Compound	Space group	Case	Functional	Remark	Result
PtPb	P63/mmc	-	TASK	not checked against measurements	spin-summed Fermi surface area 30.0 Å⁻²; ⟨vF⟩ 10.0 ×10⁵ m/s; density of states at the Fermi level 0.488 states/(eV atom)
thermal ALD of RhSi on Si-terminated MnP-type RhSi(011) (axes b < a < c) from [RhCl(PF3)2]2, then SiH4, then H2	-	doses: 10 Pa for 2 s then 100 Pa for 10 s then 100 Pa for 10 s, with 5 s purges	a mean-field microkinetic model on r²SCAN+rVV10//rev-vdW-DF2 (worse than guessing on published processes)	this model missed its lab check; growth from the precursor alone may be false; some by-products' volatility is assumed; saturation is unsure, as dense layers rebuild the surface; the window has gaps; a dose's limit may be the assumed depth at some temperatures	onset temperature of the ALD window in a scan from 50 to 400 °C 250 °C; ALD process window, max. temperature (50–400 °C scanned) 400 °C